crystal	space group	system	method	result
SrAgI2Br	C2	lattice fixed to that of BaAgI2Br	DFT-HSE06	calculated band gap 3.47 eV
NiBiTe	Pmn21	-	PBEsol+DMFT	largest long-lived d-shell local moment in the paramagnetic state 0.099 μ_B; largest instantaneous d-electron local moment 0.984 μ_B; quasi-particle mass in units of the bare band mass 1.218